Compound & System & Method & Remark & Result \\
\hline
Si₃N₄(0001) (β phase, NH₂: 6.0 nm⁻², NH: 6.0 nm⁻²) & B atom (bonded to 3 H, and to N of the surface) of intact adsorbed BH3, coverage 0.67 per nm² & r²SCAN+rVV10 & - & shortest B-H bond distance 1.21 Å; length of the longest boron–hydrogen bond 1.22 Å; B–N bond length to the surface 1.63 Å; z coordinate relative to the highest non-hydrogen atom of the slab without adsorbate 1.5 Å \\
monoclinic HfO₂(1̄11) hydroxylated to 2.3 bridged and 2.3 terminal OH groups/nm² & B atom (in B2H6; bonded to 3 H, and to O of the surface) of reacted B2H6 (rearranged), coverage 0.76 per nm² & r²SCAN+rVV10 & other products may be lower & shortest B-H bond distance 1.19 Å; length of the longest boron–hydrogen bond 1.35 Å; B–O bond length to the surface 1.46 Å; z coordinate relative to the highest non-hydrogen atom of the slab without adsorbate 0.9 Å \\
clean (110)-oriented RuAl surface & B atom (in B2H4; bonded to 2 H and B, and to 2 Ru of the surface) of reacted B2H6 (split into B2H4 (on Ru) and 2 × H (on Ru)), coverage 1.00 per nm² & r²SCAN+rVV10 & other products may be lower & shortest B-H bond distance 1.32 Å; length of the longest boron–hydrogen bond 1.43 Å; d(B–B) 1.72 Å; min. B-Ru bond length (to surface) 2.02 Å; longest adsorbate–surface B–Ru bond 2.05 Å; z coordinate relative to the highest non-hydrogen atom of the slab without adsorbate 1.6 Å \\
clean (110)-oriented NiAl surface & B atom (bonded to 3 H, and to 2 Ni and Al of the surface) of intact adsorbed BH3, coverage 1.08 per nm² & r²SCAN+rVV10 & - & shortest B-H bond distance 1.20 Å; length of the longest boron–hydrogen bond 1.31 Å; min. B-Ni bond length (to surface) 2.13 Å; longest adsorbate–surface B–Ni bond 2.18 Å; B–Al bond length to the surface 2.21 Å; z coordinate relative to the highest non-hydrogen atom of the slab without adsorbate 1.5 Å \\
bare Ge(100), with buckled dimers (p(2×2)) & B atom (in B2H6; bonded to 4 H) of reacted B2H6 (rearranged), coverage 0.78 per nm² & r²SCAN+rVV10 & other products may be lower & shortest B-H bond distance 1.19 Å; length of the longest boron–hydrogen bond 1.32 Å; z coordinate relative to the highest non-hydrogen atom of the slab without adsorbate 1.9 Å \\
Si(100)-(2×1), with one H on each dimer atom & B atom (in B2H5; bonded to 3 H and B, and to Si of the surface) of the adsorbed product of the step Si-H* + B2H6 → Si-B2H5* + H2, coverage 0.85 per nm² & r²SCAN+rVV10 & the product may have lower forms & shortest B-H bond distance 1.19 Å; length of the longest boron–hydrogen bond 1.31 Å; d(B–B) 1.76 Å; B–Si bond length to the surface 2.02 Å; z coordinate relative to the highest non-hydrogen atom of the slab without adsorbate 1.9 Å \\
silanol-terminated SiO₂ (α-cristobalite, (101) face) with 4.9 single ≡Si–OH sites per nm² & B atom (bonded to 3 H, and to O of the surface) of intact adsorbed BH3, coverage 0.61 per nm² & r²SCAN+rVV10 & - & shortest B-H bond distance 1.20 Å; length of the longest boron–hydrogen bond 1.22 Å; B–O bond length to the surface 1.65 Å; z coordinate relative to the highest non-hydrogen atom of the slab without adsorbate 1.3 Å \\